Formula & Case & Method & Remark & Al 2p3/2 CLS relative to the substrate component [eV] & Al 2p3/2 XPS shift due to initial-state effects, measured from the substrate's own peak [eV] & Al 2p3/2 XPS shift due to final-state effects, measured from the substrate's own peak [eV] \\
\hline
amorphous Al2O3 surface with F at an areal density of 7.2 atoms/nm² & surface Al atom (bonded to F and 3 O, and to C of the adsorbate; 1.4 Å below the adsorbate-free surface's top heavy atom) beside intact adsorbed GaEt3, coverage 0.90 × 10¹⁴ cm⁻² & r2SCAN ΔSCF on r2SCAN+rVV10 geometries & its lab check passed, but had no case like this; one small patch, and a learned potential made the glass; the surface is metastable, as it has a lower form; a bond of the surface opens & 0.50 & 0.64 & -0.14 \\